According to transition-state theory on optB88-vdW//r2SCAN+rVV10, HfCl4 adsorbed on a full inhibitor layer of bis(dimethylamino)dimethylsilane (bound by SiMe2(NMe2)2 + H* → SiC4H12N* + C2H7N; 2.1 per nm²), less one molecule per cell, on amorphous SiO2 with 4.1 OH per nm² (1.45 nm² cell, gas at 10 Pa) (remark: not checked against measurements; one patch of a glass that a learned potential made; the reference layer relaxed to a lower form; the slab has a lower form; with estimated vibrations) has a log10(θ) at adsorption-desorption equilibrium for the intact molecule, 250 °C, reactions ignored of -3.5.